| Compound | Space group | System | Method | Work function [eV] | observed |
|---|---|---|---|---|---|
| hcp Co | - | (0001) slab, 18.1 Å film | LDA | 5.02 | work function = 5.2 eV (single crystal, (0001) face, angle-resolved photoemission) |
| ordered Ga₀.₂₅Al₀.₇₅ | No. 11 | (100) slab, 6.6 Å film | PBE | 4.21 | - |